Simulation summary

formula & symmetry & system & theory & result & measured \\
\hline
BST 50/50 & I4mm & point defect N_O (site 2 of 2), dopant: N, 8.33% & HSE06 & calculated widest gap near the Fermi level 1.249 eV; calculated gap between filled and empty levels 0.000 eV; net spin moment of the cell 1 μB; largest spin moment on one atom 0.634 μB & Ba0.5Sr0.5TiO3 (alloy, Pm-3m): optical gap 3.2 eV (film, spin-coated at 8000 rpm on Si(100), annealed 850 C, reflectance Tauc plot) \\
V3WC4 (vanadium tungsten carbide) & Pm-3m & point defect B_C (next to 6 V), dopant: B, 25% & PBEsol & density of states within about 0.4 eV of the Fermi level 0.523 states/eV per atom & - \\
AgBiO2 (silver bismuth oxide) & C2/m & (010) surface plane, slab thickness = 7.1 Å & HSE06 & calculated band gap 2.82 eV & - \\
Si3GeO8 & P2 & - & SevenNet-0+D3(BJ) (machine-learned potential) & energy of mixing from GeO2 and SiO2 in the Pbcn structure 12.27 meV/atom & - \\